{"compound": "C on Hf's site near the interface of monoclinic HfO2(001) on amorphous SiO2", "system": "0.4 Å into the monoclinic HfO2 from interface 2, at a site bonded to 7 O", "method": "HSE06 hybrid DFT", "remark": "one site in one model; a metastable level; includes a wider rearrangement of the stack; involves a charge at which the stack's own anions bond to each other; this method missed its lab check; includes rebonding", "vertical level above valence band of monoclinic HfO2 (charge +2 to +1) [eV]": 5.74, "relaxation energy after the vertical transition (charge +2 to +1) [eV]": 4.60, "mass-weighted displacement ΔQ between the charge states (+2/+1) [amu^½ Å]": 6.4}